Relaxed structures from a DFT study of the aqueous cleavage of the Ti-O bond of Ti(OSiH3)2(OH)-OSiH3 (a cluster model of a silicate of Ti) by HF; 3 further explicit waters

They can include metastable forms and fragments. Learned potentials proposed many of the starting structures.

The reactants' complex (1 F, 17 H, 7 O, 3 Si and 1 Ti atoms, singlet), relaxed in B3LYP-D4 in a continuum of water:
29
pbc="F F F"
O -0.079 -0.351 -2.266
Ti -0.518 -0.651 -0.559
O -1.082 0.895 0.263
Si -1.568 1.452 1.745
O 0.907 -1.265 0.405
Si 1.531 -2.579 1.202
O -1.819 -1.891 -0.484
Si -2.957 -2.906 0.142
F 2.162 0.72 -3.041
O 2.474 1.094 0.894
O 2.183 2.403 -1.403
O -0.375 3.132 -1.316
H 0.782 0.032 -2.599
H -2.262 0.37 2.486
H -0.379 1.895 2.514
H -2.488 2.596 1.544
H 2.698 -3.094 0.448
H 0.494 -3.635 1.305
H 1.957 -2.155 2.556
H -4.297 -2.29 -0.018
H -2.688 -3.142 1.581
H -2.908 -4.195 -0.59
H 2.2 1.55 -2.245
H 2.062 1.564 1.636
H 1.928 0.289 0.774
H 2.313 1.948 -0.518
H 1.242 2.747 -1.388
H -0.725 2.331 -0.871
H -0.788 3.136 -2.194

The products' complex (1 F, 17 H, 7 O, 3 Si and 1 Ti atoms, singlet), relaxed in B3LYP-D4 in a continuum of water:
29
pbc="F F F"
O 2.351 1.406 -1.35
Ti 0.221 1.853 -1.078
O -1.561 2.21 -1.088
Si -3.175 1.931 -1.209
O 0.417 1.438 0.675
Si -0.263 1.047 2.124
O 0.664 -1.979 0.795
Si 0.543 -2.907 2.157
F 0.791 3.509 -1.59
O 0.042 0.377 -2.2
O -1.36 -1.527 -0.844
O 2.941 -0.897 -0.216
H 2.621 0.532 -0.931
H -3.434 0.92 -2.264
H -3.866 3.196 -1.563
H -3.699 1.434 0.088
H -0.69 2.293 2.811
H -1.443 0.174 1.927
H 0.741 0.353 2.964
H 0.309 -4.334 1.815
H 1.834 -2.773 2.87
H -0.566 -2.444 3.028
H 2.956 2.079 -1
H -0.126 -1.859 0.189
H 0.844 -0.032 -2.564
H -0.917 -0.869 -1.435
H -1.594 -2.274 -1.416
H 2.111 -1.308 0.136
H 3.309 -1.549 -0.832

An intermediate (1 F, 17 H, 7 O, 3 Si and 1 Ti atoms, singlet), relaxed in B3LYP-D4 in a continuum of water:
29
pbc="F F F"
O -0.952 2.009 0.158
Ti 0.14 0.664 -1.21
O 1.621 1.757 -1.036
Si 2.967 1.815 -0.1
O 0.822 -0.536 -2.428
Si 1.381 -2.064 -2.62
O 0.451 -0.344 0.307
Si 0.786 -1.454 1.451
F -0.738 1.736 -2.472
O -1.779 -0.405 -1.267
O -2.782 -1.117 1.09
O -1.862 1.051 2.538
H -1.703 2.474 -0.241
H 2.605 1.874 1.34
H 3.813 0.614 -0.328
H 3.751 3.027 -0.448
H 2.346 -2.099 -3.749
H 0.259 -2.991 -2.92
H 2.065 -2.53 -1.386
H 0.186 -2.769 1.106
H 0.249 -1.019 2.767
H 2.256 -1.626 1.583
H -1.267 1.664 1.031
H -2.473 0.044 -1.771
H -2.188 -0.674 -0.394
H -3.749 -1.186 1.115
H -2.557 -0.368 1.688
H -2.469 1.642 3.012
H -1.178 0.811 3.184

An intermediate (1 F, 17 H, 7 O, 3 Si and 1 Ti atoms, singlet), relaxed in B3LYP-D4 in a continuum of water:
29
pbc="F F F"
O -0.417 -0.515 -2.018
Ti -0.269 0.815 -0.818
O 1.176 1.923 -1.025
Si 1.954 3.249 -1.605
O -1.208 0.629 0.769
Si -0.962 0.576 2.405
O 1.243 -0.39 0.251
Si 2.845 0.009 0.52
F -1.467 1.991 -1.562
O 0.357 -2.769 0.703
O -1.727 -2.673 -1.052
O -3.474 -0.991 0.154
H -0.874 -1.368 -1.785
H 2.602 2.93 -2.902
H 2.993 3.668 -0.632
H 0.99 4.362 -1.804
H -2.161 1.136 3.075
H 0.229 1.376 2.777
H -0.771 -0.828 2.844
H 3.568 0.173 -0.76
H 2.918 1.253 1.313
H 3.438 -1.114 1.285
H 0.925 -1.336 0.459
H -0.001 -2.819 1.604
H -0.43 -2.837 0.107
H -4.102 -0.549 -0.437
H -2.113 -3.411 -1.549
H -2.482 -2.167 -0.653
H -2.781 -0.321 0.335

An intermediate (1 F, 17 H, 7 O, 3 Si and 1 Ti atoms, singlet), relaxed in B3LYP-D4 in a continuum of water:
29
pbc="F F F"
O 0.853 1.755 -2.617
Ti 0.263 0.427 -1.479
O 1.43 -0.936 -1.926
Si 2.347 -2.105 -1.237
O 1.135 1.019 0.031
Si 2.028 1.193 1.384
O -0.738 -1.063 -0.166
Si -1.773 -2.264 -0.698
F -1.11 -0.143 -2.641
O -1.517 2.33 1.887
O -1.21 -0.374 2.298
O -1.386 1.685 -0.758
H -0.849 -0.784 0.801
H 1.514 -3.264 -0.825
H 3.05 -1.58 -0.037
H 3.36 -2.574 -2.217
H 3.452 1.429 1.031
H 1.538 2.357 2.169
H 1.943 -0.018 2.239
H -3.095 -1.71 -1.072
H -1.149 -2.946 -1.849
H -1.952 -3.219 0.423
H 0.543 1.765 -3.537
H -0.507 -0.558 2.94
H -2.344 2.748 2.173
H -2.272 1.377 -1.007
H -0.809 2.917 2.201
H -1.315 0.606 2.288
H -1.431 1.929 0.201

The products' complex (1 F, 17 H, 7 O, 3 Si and 1 Ti atoms, singlet), relaxed in B3LYP-D4 in a continuum of water:
29
pbc="F F F"
O 2.064 1.893 -1.282
Ti 0.45 0.331 -1.445
O 1.807 -0.849 -1.856
Si 2.888 -1.783 -1.044
O 0.597 0.216 0.385
Si 0.897 0.661 1.929
O -2.494 -1.031 0.61
Si -2.066 -2.187 1.714
F 0.277 1.011 -3.174
O -2.613 1.692 0.854
O -1.049 -0.777 -1.57
O -0.745 2.107 -0.988
H -2.62 0.704 0.892
H 3.755 -0.945 -0.176
H 3.74 -2.501 -2.025
H 2.183 -2.78 -0.197
H 1.934 -0.223 2.518
H 1.379 2.066 1.977
H -0.339 0.554 2.744
H -2.564 -3.524 1.301
H -0.592 -2.264 1.872
H -2.693 -1.802 2.999
H 2.501 2.101 -2.123
H -1.484 -0.917 -2.425
H -2.344 1.98 1.739
H -1.182 2.508 -1.756
H 1.741 2.744 -0.943
H -1.978 -0.981 -0.249
H -1.448 1.995 -0.282

The reactants' complex (1 F, 17 H, 7 O, 3 Si and 1 Ti atoms, singlet), relaxed in B3LYP-D4 in a continuum of water:
29
pbc="F F F"
O -1.008 1.252 0.39
Ti 0.014 0.541 -0.917
O -0.888 0.52 -2.483
Si -2.182 0.493 -3.501
O 1.547 1.492 -1.048
Si 3.088 1.949 -0.694
O 0.373 -1.184 -0.446
Si -0.061 -2.768 -0.663
F -0.629 -1.752 3.223
O 1.355 -0.799 2.267
O 0.767 1.816 2.496
O -2.543 -0.394 1.803
H -1.629 0.653 0.909
H -3.359 1.107 -2.836
H -2.495 -0.911 -3.861
H -1.852 1.258 -4.728
H 3.085 2.798 0.524
H 3.926 0.748 -0.454
H 3.64 2.721 -1.833
H 0.712 -3.596 0.293
H -1.512 -2.93 -0.406
H 0.247 -3.182 -2.054
H 0.242 -1.351 2.825
H 1.245 -0.958 1.308
H 1.245 0.188 2.37
H 1.448 2.452 2.228
H 0.122 1.799 1.753
H -2.989 -1.022 1.213
H -1.911 -0.939 2.322

The reactants' complex (1 F, 17 H, 7 O, 3 Si and 1 Ti atoms, singlet), relaxed in B3LYP-D4 in a continuum of water:
29
pbc="F F F"
O 0.508 -1.091 -1.513
Ti -0.51 0.201 -0.123
O -0.878 1.345 1.248
Si -1.424 1.592 2.777
O -1.744 -1.099 0.199
Si -2.064 -2.522 0.961
O -1.296 1.055 -1.528
Si -1.064 2.08 -2.793
F 2.313 -2.259 -0.218
O 3.574 -0.003 -0.585
O 0.809 -0.854 1.252
O 1.293 1.322 -0.509
H 1.24 -1.667 -1.115
H -1.811 3.016 2.933
H -2.604 0.73 3.039
H -0.355 1.267 3.756
H -3.43 -2.964 0.587
H -1.993 -2.347 2.433
H -1.084 -3.555 0.543
H -0.677 3.426 -2.301
H -2.332 2.187 -3.556
H 0.001 1.562 -3.688
H 2.178 0.844 -0.559
H 3.997 0.017 -1.457
H 3.217 -0.927 -0.481
H 1.341 -0.268 1.812
H 1.461 -1.478 0.797
H -0.084 -1.677 -2.01
H 1.417 2.068 0.098
